Compound & Space group & Case & Method & Remark & Reciprocal of the direction-averaged inverse hole effective mass [m₀] \\
\hline
TaSc$_{3}$O$_{7}$ & C222$_{1}$, #20 & biaxial ε$_{∥}$ = +0.8%, (010) plane & PBE & doubtful & 2.066 \\